DFT results

TiTaN3 (space group Pnma) | HSE06 hybrid DFT | calculated minimum vertical gap between the valence and conduction bands: 1.70 eV
Th3Pt3As4 (space group P3m1) | r2SCAN+rVV10 | V/N: 22.7 Å3/atom
K2MoF6 (space group C2/m) | r2SCAN+U (remark: the magnetic order is undecided) | net magnetization: 0.22 μ_B/atom
UB9 (space group R-3m) | DFT (PBE) | ΔEf: -0.27 eV/atom
spinel MgTi2S4 | DFT (PBE) | ΔEf: -1.35 eV/atom
Ba2MnGaO5 (space group Imma) | r2SCAN+U | V/N: 14.7 Å3/atom
alpha-Hg2MoO4 (space group C2/c) | r2SCAN+U | net magnetization: 0.00 μ_B/atom
Ta3I7 (space group C2/m) | r2SCAN+rVV10 | mass density: 7.05 g/cm³ | formation energy ΔEcp relative to the most competing phases: 31 meV atom⁻¹ | cohesive energy of the solid: 4.04 eV/atom; vs lab value: Ta3I7 (Cmce): density 6.85 g/cm³
Li3TaSe4 (space group P-43m) | r2SCAN+rVV10 | ΔEf: -1.13 eV/atom
MgFe3O6 (space group R3) | r2SCAN+U | V/N: 10.1 Å3/atom
KNbO2 (space group R-3m) | r2SCAN+rVV10 | ΔEf: -2.37 eV/atom
chlorine nitrate (NO3Cl) (space group P21) | r2SCAN+D4 | ΔEf: -0.10 eV/atom